First-principles data

- V3Ta3Sb2 (#155): r2SCAN electric field gradient (EFG) Vzz at tantalum nuclei -4.47 ×10²¹ V/m², η of the EFG at Ta 0.46, Ta NQCC (absolute value) 342 MHz, highest-frequency Ta NQR line 71.8 MHz, electric field gradient (EFG) Vzz at vanadium nuclei -3.71 ×10²¹ V/m², η of the EFG at V 0.07
- DyPtIn (P-62m): r2SCAN dNN(Pt–In) 2.76 Å, dNN(Dy–Pt) 3.01 Å
- InCu4 (#74): r2SCAN imaginary part of the interband dielectric function at 3 eV 10, imaginary part of the interband dielectric function at 5 eV 6.2
- TaCoPd2 (Amm2): r2SCAN 5d-projected local density of states at the Fermi level per eV per tantalum atom 0.69, 3d-projected local density of states at the Fermi level per eV per cobalt atom 0.58, 4d-projected local density of states at the Fermi level per eV per palladium atom 0.21